First-principles data

* AgCu2TaS4(001) [P-42m]: r2SCAN (remark: may be polar) surface energy 0.60 J/m2
* PbS3(10-2) [P21/m]: r2SCAN+rVV10 surface energy 0.25 J/m2
* SrNdNi2Ge4(100) [Amm2], ISPIN = 1: r2SCAN surface energy 1.05 J/m2
* Pb15MgTe16(211) [Im-3m]: r2SCAN surface energy 0.32 J/m2